DFT results

Q: What does r2SCAN meta-GGA give for Pb3S2F2 [I213]?
A: The calculated band gap is 2.22 eV.

Task: estimate the r2SCAN meta-GGA result for the (21-31) surface of rhombohedral Zr2IrAl3 [R-3m, No. 166].
Answer: surface energy 2.07 J/m2

Task: estimate the r2SCAN meta-GGA result for ZrTiNbO6 [P21/c] (remark: the magnetic order is undecided).
Answer: net magnetic moment 0.11 μB/atom

Q: What does r2SCAN meta-GGA give for Zr2N2Po [P21/c]?
A: The volume is 19.1 Å³/atom.